| Formula | Symmetry | Case | experiment | Functional | Result |
|---|---|---|---|---|---|
| B1 Hf1 Pb1(0001) surface | P-3m1 | - | - | r2SCAN | work function 4.63 eV |
| Ge3 K2 Sr14 Te9 | P1 | - | - | r2SCAN+rVV10 | cell volume per atom 34.4 Å³/atom |
| Hf12Re5Os4Au5 | Cmmm | - | - | r2SCAN | E$_f$ -0.58 eV atom⁻¹ |
| BaPt12 | I4/mmm | (110) surface | - | r2SCAN | γ$_{surf}$ 1.48 J m⁻² |
| P1 Pt14 Te13(0001) surface | R3 | - | - | the study of adsorption in HSE06+D4 (starting from r2SCAN's structures) | H* adsorption energy ΔE$_{ads}$ (hybrid DFT, HSE06+D4) -0.49 eV; ΔE$_{ads}$(CO) at the HSE06-D4 level -0.38 eV; E$_{ads}$(H) − E$_{ads}$(CO) (HSE06+D4) -0.11 eV |
| orthorhombic PtSi | Pnma | (011) surface, sites: 2 | - | the study of adsorption in the RPA (on RPBE's orbitals and structures) | RPA site-preference energy of CO (top minus best other site) -0.27 eV |
| Al1 Be2 Cu1 Mg1 O5 | R3m | - | - | r2SCAN | bulk modulus K 181 GPa |
| rock-salt InAs(210) surface | - | - | InAs (zincblende, F-43m): work function = 4.55 eV | r2SCAN | work function 4.59 eV |